Simulation summary

1. Li2CaZrAs4 in P4mm, neutral Zr vacancy (VZr), periodic cell with 32 atoms: LDA density of states within about 0.4 eV of the Fermi level 0.446 states/eV per atom
2. LaRh2Pt3 in Cmmm: HSE06 density of states within about 0.4 eV of the Fermi level 0.529 states/eV per atom
3. TaW2SnS8, P at the S position (PS) (next to 3 W) in a sheet, 1/32 substitution: r2SCAN+SOC density of states within about 0.4 eV of the Fermi level 0.281 states/eV per atom
4. CeMn4Cu3O12 in Im-3, Li at the Cu position (LiCu), 1/6 substitution: r2SCAN density of states within about 0.4 eV of the Fermi level 0.400 states/eV per atom, spin polarisation near the Fermi level 1.90 %, net spin moment of the cell 30.44 μB, largest spin moment on one atom 3.071 μB